* Li2CaMg3Au6 intermetallic (Cmmm): r2SCAN mean distance from Li to its 14 nearest neighbours 3.061 Å